Computed values

Compound & Symmetry & System & Method & Remark & Surface energy per unit area [J/m^2] \\
\hline
Sc$_{5}$RhPd$_{4}$ & P4/mmm, #123 & (101) surface, 12.8 Å film & HISS & doubtful: it includes the strain energy of another functional's geometry & 1.72 \\